Calculated properties

Crystal  Case  Theory  Remark  Result
AlSb:C (F-43m, N_C = 2.7×10²⁰ cm⁻³, 1.56% of Sb sites)  regular array of uncharged dopant atoms, r2SCAN+rVV10-optimized cell of the undoped host, spin-orbit effects omitted  LAK on r2SCAN geometries  not checked against measurements  L-valley energy relative to the conduction band minimum in the undoped host 0.216 eV; doping-induced shift of the L valley relative to the conduction band edge 0.054 eV; conduction band energy at the Γ point with respect to the CBM in the pristine host 0.706 eV; doping-induced change in the conduction valley offset E_Γ − E_c 0.053 eV
GaAs (F-43m) with Al on 3.12% of the Ga sites (6.9×10²⁰ cm⁻³)  periodic array of neutral dopants, at the undoped r2SCAN lattice, no spin-orbit coupling  TASK on r2SCAN geometries  not checked against measurements  L-valley energy relative to the conduction band minimum in the undoped host 0.337 eV; doping-induced shift of the L valley relative to the conduction band edge -0.011 eV